Computed values

[HSE06] GeC [Cm], substitutional antimony impurity at the germanium site (site 5 of 5), 1 out of 15: computed width of the largest electronic gap close to EF = 2.682 eV, computed gap between the highest occupied and lowest unoccupied levels = 0.000 eV
[HSE06@PBE] wurtzite SiGe [P6_3mc], neutral silicon-on-germanium antisite defect, 48-atom host supercell: computed width of the largest electronic gap close to EF = 1.018 eV, computed gap between the highest occupied and lowest unoccupied levels = 1.018 eV [experimental value: Si0.5Ge0.5 (alloy, amorphous): optical gap 1.43 eV (film, hydrogenated a-Si,Ge:H, about 50 at.% Ge, magnetron sputtered, Tauc plot)]
[HSE06@PBE] GaAlN2 [C222], neutral aluminum vacancy, -1.5% biaxial strain in the (110) plane (cubic {100}), 32-atom supercell: computed width of the largest electronic gap close to EF = 2.111 eV, computed gap between the highest occupied and lowest unoccupied levels = 1.040 eV, total magnetic moment per cell = 3 Bohr magnetons, maximum site-projected spin moment = 0.226 Bohr magnetons
[HSE06@PBE] Mo2S2SeTe [P3m1], neutral sulfur-on-selenium antisite defect, -3% biaxial strain in the (0001) plane, 24-atom supercell: computed width of the largest electronic gap close to EF = 1.044 eV, computed gap between the highest occupied and lowest unoccupied levels = 1.044 eV
[HSE06@PBE] Zn2SiO4 phase II: computed width of the largest electronic gap close to EF = 4.711 eV, computed gap between the highest occupied and lowest unoccupied levels = 4.711 eV [experimental value: Zn2SiO4 (willemite, R-3): band gap 5.4 eV]
[PBE0@PBE] Mg2SnGeO6 [R3]: computed width of the largest electronic gap close to EF = 5.331 eV, computed gap between the highest occupied and lowest unoccupied levels = 5.331 eV
[HSE06@PBE] Ga2Al2GeO8 [Cm]: computed width of the largest electronic gap close to EF = 4.513 eV, computed gap between the highest occupied and lowest unoccupied levels = 4.513 eV
[PBE] NbPO5 [P4/nmm], Ge substituting for P, 1 in 4: computed width of the largest electronic gap close to EF = 3.469 eV, computed gap between the highest occupied and lowest unoccupied levels = 0.000 eV